formula & system & functional & min. Ir–O(hydroxo) Wiberg bond order (WBO) & max Wiberg BO for Ir–hydroxo bonds \\
\hline
aqueous [Ir(OH)$_{6}$]²⁻ ion & spin-1/2 octahedral complex & ωB97M-V/SMD//B3LYP-D4 with no outer waters & 0.44 & 0.54 \\